* a-SiO₂ on a-InGaZnO₄, In atom (bonded to 5 O at 1.98 to 2.42 Å; 4.8 Å from the defect's centre; 0.6 Å into the amorphous SiO2 from the interface) at an O vacancy with added S (charge +6; 2.8 Å into the amorphous InGaZnO4 from the interface) in a stack: PBEsol ΔSCF on HSE06 geometries (remark: atoms' shifts narrowly missed their lab check; one small model of the interface; includes a wider rearrangement of the stack; an unsure alignment; atoms move off their sites; the passivant doesn't stay bonded at the defect) In 3d CLS vs. the same atom with the defect absent 1.14 eV, initial-state term of ΔE_B(In 3d) relative to the same atom in the defect-free model 1.10 eV, core-hole screening contribution to the In 3d shift with respect to the same atom in the absence of the defect 0.04 eV
* hydroxyl-terminated bixbyite Y₂O₃(111) with 3.1 bridging OH groups per square nanometer, surface O atom (bonded to H and 3 Y; 0.7 Å below the adsorbate-free surface's top heavy atom) beside reacted acetylacetone (enol) (split into C5H7O2 (on Y) and H (on O)), coverage 0.52 per nm²: r2SCAN ΔSCF on r2SCAN+rVV10 geometries (remark: its lab check passed, but had no case like this; other products may be lower) O 1s binding energy (referenced to the vacuum level of the adsorbate-free surface, calibrated to one measured line) 535.59 eV, ΔE_B(O 1s) relative to the substrate line 2.70 eV, initial-state component of the O 1s binding energy shift with respect to the substrate line 1.44 eV, final-state (screening) contribution to the O 1s binding energy shift from the substrate line 1.26 eV
* O interstitial in amorphous In-Zn-O (In:Zn = 5:1), at a site where it rests at charge 0 as a peroxide ion, with O bonded to Zn at 2.02 Å, Zn at 2.04 Å, In at 2.26 Å, and O bonded to In at 2.14 Å, In at 2.15 Å: HSE (remark: a learned potential made the glass; not checked against measurements, and a related check on crystals missed; the RPA puts such levels lower in energy; one site in one model; includes a lasting rearrangement of the glass) (0/2-) charge transition level below the CBM 0.52 eV
* HF₂⁻-induced splitting of the Si–Si linkage in SiH₂F-SiH₃ (a molecular model of silicon) in water with NH₄⁺ present, 3 further explicit waters, etchant at 1 mol/L, its parts already together, associative path: ωB97M-V/C-PCM//B3LYP-D4 (remark: this method missed its lab check; the change with temperature is unreliable) log10 of the pseudo-first-order Eyring rate constant per bond in s⁻¹ at 80 °C and 1 mol/L preassociated etchant 0.3